Calculated properties

Crystal & Symmetry & Case & Functional & Remark & Result & lab value \\
\hline
LiNbO3-type O₃TiZn & R3c & Be_Zn, 1 in 8 & r²SCAN & - & calculated largest eigenvalue gap in the neighborhood of the Fermi level 3.214 eV; calculated electronic gap between occupied and empty levels 3.214 eV & undoped O3TiZn (R-3): band gap 3.1 eV \\
Cl₂INa(101̄0) slab & P6₃/mmc & 3.8 Å film & DFT-LDA & doubtful: it includes the strain energy of another functional's geometry & E_surf 0.19 J m-2 & - \\
Ca₂GaSi(010) slab & Amm2 & 13.2 Å film & r²SCAN & - & density of electronic states g(E) within roughly 0.2 eV on either side of the Fermi level 0.404 states/eV per atom & - \\
alpha-cristobalite O₂Si & - & Ir_Si, 1 in 8 & HSE & - & substitution energy 9.03 eV & - \\
CHfRu₃ & Pm3̄m & B_C, 1 in 8 & r2SCAN+SOC & - & substitution energy -0.83 eV & - \\
Al₂HfN₂Zr₅ & Amm2 & - & HSE & - & heat of formation -1.08 eV/atom & - \\
HfLiN₃Zr & C2/m & - & RPA@r2SCAN & - & alloy formation enthalpy from the P3̄m1 parent compounds LiHf₂N₃ and LiZr₂N₃ 8.099 meV per atom & - \\
Sc2SbTe & P4/mmm & (110) surface, 8.7 Å film & r2SCAN+SOC & doubtful & density of electronic states g(E) within roughly 0.2 eV on either side of the Fermi level 0.462 states/eV per atom & - \\
Sc5Al3N8 & P4mm & neutral Sc vacancy (site 3 of 4), 32-atom cell & r²SCAN & doubtful & cell spin magnetic moment 0.333 μ_B; largest atomic spin magnetic moment 0.459 μ_B & - \\
tetragonal BCr₂(100) slab & - & 5.1 Å film & GGA-PBEsol & - & net spin moment 0.45 μB per atom & - \\
In4Ga4Se7Te & P1 & Zn substituting for In (site 1 of 4), 1 in 8 & rVV10 & - & substitution energy 0.31 eV & - \\
wolframite-type InVO4 & P2/c & As substituting for O (2-fold site), 1 in 16 & GGA-PBEsol & - & cell spin magnetic moment 1 μ_B; largest atomic spin magnetic moment 0.447 μ_B & - \\
Ga3PAs2 & Cc & (010) surface, 5.9 Å film & TASK & - & electron affinity (EA) 4.41 eV & - \\
CdSnZn2Te4 & C2/m & (100) surface, 13.7 Å film & PET-OMat-S (machine-learned potential) & - & E_surf 0.11 J m-2 & - \\
AlAsCa₂Ge(010) slab & P2₁/m & 4.2 Å film & EV93 & - & electron affinity (EA) 2.69 eV & - \\
As₆Ca₃Hf₂Y(010) slab & C2/m & 11.9 Å film & MS0 & - & density of electronic states g(E) within roughly 0.2 eV on either side of the Fermi level 0.322 states/eV per atom & - \\